Calculated properties

Calculations on the gas-phase dissociation MoCl(NCMe)2 → Mo(NCMe)2 + Cl (NCMe: acetonitrile) with CCSD(T)//ωB97X-D3(BJ) (remark: not checked against measurements; some of this molecule's thresholds have a large triples correction) yield a bond dissociation energy at 0 K of 4.66 eV. With HSE06 hybrid DFT, we obtain for Fe on Ga's site next to interstitial N in wurtzite GaN (P63mc) (net spin 4 μB at charge +2 and 3 μB at charge +1) (remark: may be a broken-symmetry spin state; such barriers missed their lab check, and real ones can be far lower) a classical capture barrier from the configuration-coordinate curves (hole capture at charge +1) of 0.11 eV and a Marcus capture barrier (hole capture at charge +1) of 0.13 eV. Calculations on the surface reaction ZrHBr₃* + H* → ZrBr₃* + H₂* on D0₂₃-structured ZrAl₃(110) terminated by Al with harmonic transition-state theory on r2SCAN+rVV10//rev-vdW-DF2 (remark: the same calculation in rev-vdW-DF2 missed its lab check on barriers; only an estimate, as no saddle converged) yield a log10 of the forward rate constant in s⁻¹ (200 °C, per site at unit coverages) of -3.6, a log10 of the forward rate constant in s⁻¹ (300 °C, per site at unit coverages) of -0.7, a log10 of the forward rate constant in s⁻¹ (400 °C, per site at unit coverages) of 1.4 and a log10 of the backward rate constant in s⁻¹ (300 °C, per site at unit coverages) of 6.1. Calculations on polar orthorhombic HfO₂ (space group 29) with a cation-site Ce fraction of 12.5% (biaxially strained (-2%) (111) film, single Hf₂₈Ce₄O₆₄ SQS, coherent polarization reversal by exchange of the polar and nonpolar spacer layers) with GGA-PBEsol (remark: not checked against measurements) yield a switching barrier of 36.5 meV per formula unit, an energy of the reversed state relative to the start, with the dopants left in place of 6.8 meV per formula unit and a spontaneous polarization (half the charge switched along c) of 50.4 μC/cm². With HSE06 on r2SCAN geometries, we obtain for a Zn atom (neighbours O at 1.97, 1.97, 2.03 and 2.07 Å; nearest metal Ga at 2.78 Å; 2.9 Å from the defect) at interstitial H (charge +1; as a hydroxyl; nearest metals Ga at 2.5 Å, Ga at 2.5 Å, Zn at 2.9 Å, In at 3.0 Å and In at 3.9 Å) in amorphous In-Ga-Zn oxide (In:Ga:Zn = 1:2:1) (remark: such values missed their lab check; a learned potential made the glass) a quadrupole coupling C_Q of ⁶⁷Zn of -21.2 MHz and a field-gradient asymmetry η of 0.79. Calculations on gaseous nPrCHO (name: butanal) with binary-encounter-Bethe (BEB) theory on G0W0 levels//ωB97X-D3(BJ) (remark: not checked against measurements) yield an electron energy at the peak of the ionization cross section of 79 eV. With r2SCAN ΔSCF, we obtain for S on C's site next to interstitial F in 4H-SiC (P63mc) (4H polytype, charge -1, on the C site with 4 Si at 1.88 to 1.90 Å, atom: Si with 3 C at 1.85 to 1.86 Å, 1 S at 2.30 Å and 3 Si at 2.53 to 2.55 Å, 2.3 Å from the defect) (remark: such values missed their lab check; the frozen core may make Si's shifts 10 to 20% too large) a core-level Si 2p binding-energy shift (relative to the same site in the perfect crystal) of -1.20 eV, a core-level Si 2p binding-energy shift (relative to the mean over Si's sites in the perfect crystal) of -1.22 eV, an initial-state part of the Si 2p shift (relative to the same site in the perfect crystal) of -0.72 eV and a final-state (screening) part of the Si 2p shift (relative to the same site in the perfect crystal) of -0.48 eV. With PBEsol on r2SCAN geometries, we obtain for Ni_i in amorphous Zn₂SiO₄ (most stable site in each amorphous cell, cell-averaged) (remark: not checked against measurements; a learned potential made the glass; charge or spin leaves the guest in some cells) a transition level above valence band (+1/0) of 1.71 eV. With r2SCAN+rVV10, we obtain for a Si atom (bonded to 4 Br) of intact adsorbed SiBr4 on adsorbate-free Ru(0001) (areal coverage of 0.99 per square nanometer) (remark: at best metastable, as a reacted form is lower) a shortest bond length Si-Br of 2.21 Å, a longest bond length Si-Br of 2.28 Å and a height above the adsorbate-free surface's top heavy atom of 3.5 Å. With r2SCAN meta-GGA, we obtain for the In-S pair (In_Hf–S_O) in monoclinic HfO₂ (P2₁/c, no. 14) (defect charge +1, O site with CN = 3, host d(O–Hf) = 2.04–2.14 Å) (remark: such values missed their lab check, which had only other elements) an initial-state Hf 4f binding-energy shift from the perfect crystal (one atom 2.9 Å from the defect's centre) of 0.37 eV, an initial-state Hf 4f binding-energy shift from the perfect crystal (one atom 3.0 Å from the defect's centre) of 0.28 eV, an initial-state Hf 4f binding-energy shift from the perfect crystal (one atom 3.2 Å from the defect's centre) of 0.31 eV and an initial-state Hf 4f binding-energy shift from the perfect crystal (one atom 5.4 Å from the defect's centre) of 0.40 eV. With r2SCAN meta-GGA, we obtain for the Mg-O pair (Mg_Ga–O_P) in cubic GaP (charge 0, C3v symmetry, local vibrational mode: the 2nd highest of 2, 2-fold degenerate, in a phonon gap) (remark: its lab check passed, but had no case like this; the cell may be too small) a harmonic wavenumber of 281 cm-1, a harmonic wavenumber (64-site cell, one k-point) of 281 cm-1, a harmonic wavenumber (¹⁸O in place of ¹⁶O at the defect's O) of 271 cm-1 and a harmonic wavenumber (²⁶Mg in place of ²⁴Mg at the defect's Mg) of 281 cm-1. Calculations on the carbon-depositing step CCC* → C2* + C* on mixed aluminum/ruthenium-terminated RuAl(110) with harmonic transition-state theory on RPBE//rev-vdW-DF2 yield a log10 of the forward rate constant in s⁻¹ (200 °C) of 2.6, a log10 of the forward rate constant in s⁻¹ (300 °C) of 4.4, a log10 of the forward rate constant in s⁻¹ (400 °C) of 5.7 and a log10 of the backward rate constant in s⁻¹ (300 °C, per site at unit coverages) of 2.1. Calculations on a Si vacancy (V_Si) in hafnon (HfSiO₄) (charge +2, spin 2, about Cs symmetry, nucleus: O with 1 O at 1.32 Å and 1 Hf at 2.27 Å, 6.44 Å from the atom with the most spin) with DD-PBE0 on HSE06 geometries (remark: a lower, rearranged state exists; the state is in doubt; the sign means little, as η is near 1) yield a quadrupole coupling eQVzz/h of ¹⁷O of 14.5 MHz. Calculations on a Pt dopant on a N site (Pt_N) in MoN (Pnma, no. 62) with PBEsol on r2SCAN geometries (remark: not checked against measurements; the perfect host can distort, which makes this less sure) yield a solution energy (against bulk Pt and N2) of 6.05 eV. With RPBE//rev-vdW-DF2, we obtain for adsorbed CF₂CCHC(CF₂)OH → adsorbed CF₂CCHC(CF₂)O + adsorbed H on θ-CuAl₂(101) with Al/Cu termination an activation barrier from the adsorbed reactant of 0.63 eV and an energy of the transition state relative to the gas-phase reactant of -0.29 eV. With r2SCAN with HSE06 band edges, we obtain for a Pd dopant on an Al site (Pd_Al) in InAl₇N₈ (Cm, no. 8) (atomically ordered alloy, substitution at the 2a Wyckoff site, 4 neighbouring N atoms, average site–N distance 1.91 Å) (remark: such peaks were too low in GaN) an emission peak if radiative (hole capture at charge -1) of 1.94 eV.